1. a shorted capacitor of wurtzite Ga0.67Sc0.33N (0001) between N-ended NbN(111) electrodes, 8 cation planes thick, ordered alloy with zigzag chains of the rarer cation, rock-salt NbN strained to fit the film, abrupt single-domain model: PBEsol with a finer k-mesh on r²SCAN+rVV10 geometries (remark: the same calculation in r2SCAN+rVV10 missed its lab check; the electrode is strained by up to 6.2%; an electrode reconstructed; includes any change in the interface's bonding) ferroelectric modulation of the electron barrier height (polarisation away from minus towards the electrode) 0.52 eV